clean TiN(100), reaction IiPr → C9H15N2* + H* (by C-H scission, on the surface's metal atoms; IiPr = 1,3-diisopropylimidazol-2-ylidene), 1.16 nm² cell / r²SCAN+rVV10 / Bader charge of the reacting C atom at the transition state: 0.15 e / Bader charge of the reacting H atom at the transition state: -0.17 e
bare W(110), reaction HfCp2Cl2 → C10H9Cl2Hf* + H* (by C-H scission; HfCp2Cl2 = dichlorobis(cyclopentadienyl)hafnium) at a full inhibitor layer of aniline (bound by aniline → C6H6N* + ½ H2; 2.0 per nm²), 1.48 nm² cell / r²SCAN+rVV10 / Bader charge of the reacting C atom at the transition state: -0.29 e / Bader charge of the reacting H atom at the transition state: -0.06 e
clean Ir(111), reaction Me* + H* → CH4 (ligand's removal by adsorbed hydrogen; following CH4 → Me* + H*), 1.02 nm² cell / r²SCAN+rVV10 / Bader charge of the reacting C atom at the transition state: -0.16 e / Bader charge of the reacting H atom at the transition state: 0.07 e
SiOCH model surface of methylated a-SiO2 (2.8 Si-CH3/nm², 1.4 OH/nm²), reaction [C2H2O2]H* + RuO4 → [C2H2O2]ORuO2(OH)* at a full inhibitor layer of acetic acid (bound by AcOH + OH* → C2H3O2* + H2O; 0.7 per nm²), 1.45 nm² cell / r²SCAN+rVV10 (remark: one patch of a glass that a learned potential made; the slab may have a lower form) / Bader charge of the reacting C atom at the transition state: -0.09 e / Bader charge of the reacting H atom at the transition state: 0.47 e
clean Mo(110), reaction Ru(tmm)(CO)3 → C7H5O3Ru* + H* (by C-H scission; Ru(tmm)(CO)3 = tricarbonyl(trimethylenemethane)ruthenium) at a full inhibitor layer of acetic acid (bound by AcOH → C2H3O* + O* + ½ H2; 3.9 per nm²), 1.54 nm² cell / r²SCAN+rVV10 (remark: an unconfirmed saddle; the inhibitors move aside, over an unknown barrier) / Bader charge of the reacting C atom at the transition state: -0.55 e / Bader charge of the reacting H atom at the transition state: -0.14 e
clean Ru(10-10), reaction aniline → C6H6N* + H* (by C-H scission), 0.92 nm² cell / r²SCAN+rVV10 (remark: r2SCAN+rVV10's magnetism here may be an artefact) / Bader charge of the reacting C atom at the transition state: -0.21 e / Bader charge of the reacting H atom at the transition state: -0.07 e
bare Cu(111), reaction toluidine → C7H8N* + H* (by C-H scission; toluidine = p-toluidine), 0.88 nm² cell / r²SCAN+rVV10 / Bader charge of the reacting C atom at the transition state: -0.11 e / Bader charge of the reacting H atom at the transition state: -0.19 e
4H-SiC(000-1) with bilayer-height steps and H termination away from the reaction site, reaction SiCl3CH3(g) → SiCl2CH3* + Cl* (dissociative adsorption; SiCl2CH3 goes to the C atom and Cl to the Si atom) at an atom of a step's edge and the lower terrace's nearest (bare Si and bare C), 2.62 nm² cell / r²SCAN+rVV10 / Bader charge of the reacting C atom at the transition state: -2.74 e / Bader charge of the reacting Cl atom at the transition state: -0.79 e
amorphous TiO2 with 4.1 OH/nm², reaction O-[C6H11]* + MoO2Cl2 → O-MoOCl2(O[C6H11])* at a full inhibitor layer of 3-hexyne (bound by hexyne + H* → C6H11*; 2.7 per nm²), less one molecule per cell,, 1.46 nm² cell / r²SCAN+rVV10 (remark: one patch of a glass that a learned potential made) / Bader charge of the reacting C atom at the transition state: 0.60 e / Bader charge of the reacting Mo atom at the transition state: 2.35 e
clean Pt(111), reaction Ru(tmm)(CO)3 → C7H5O3Ru* + H* (by C-H scission; Ru(tmm)(CO)3 = tricarbonyl(trimethylenemethane)ruthenium) at a full inhibitor layer of (dimethylamino)trimethylsilane (bound by SiMe3(NMe2) → SiC5H14N* + ½ H2; 1.8 per nm²), 1.67 nm² cell / r²SCAN+rVV10 (remark: the inhibitors move aside, over an unknown barrier) / Bader charge of the reacting C atom at the transition state: -0.21 e / Bader charge of the reacting H atom at the transition state: 0.05 e
pristine NiSi(010) in the Pnma setting, where b is the smallest lattice parameter, reaction aniline → C6H6N* + H* (by C-H scission), 1.13 nm² cell / r²SCAN+rVV10 (remark: the slab has a lower form) / Bader charge of the reacting C atom at the transition state: -0.58 e / Bader charge of the reacting H atom at the transition state: -0.01 e
clean Au(111), etch step CHF3(g) → CHF2 (on 1 Au) + F (on 2 Au) (CHF3 breaking its C-F bond), 1.16 nm² cell / r²SCAN+rVV10 (remark: a structure isn't fully relaxed) / Bader charge of the reacting C atom at the transition state: 1.47 e / Bader charge of the reacting F atom at the transition state: -0.64 e